B for Si in the film (site 4, with 3 Ti, 2 Ge and 2 Si as neighbours) at a contact of amorphous Ti0.50(Si,Ge)0.50 on Si0.5Ge0.5, sample 4 / HSE06+SOC / E_seg relative to the bulk: -0.66 eV / change in electron Schottky barrier height: -0.08 eV
As-on-Ge substitutional defect in the amorphous Ti₀.₅₀(Si,Ge)0.50 overlayer on Si₀.₅Ge₀.₅ (contact sample 7, site 3, neighbouring atoms: 1 Ti and 3 Si) / r²SCAN (VASP, unrelaxed, k points: 4) / E_seg relative to the bulk: -0.95 eV / change in electron Schottky barrier height: -0.108 eV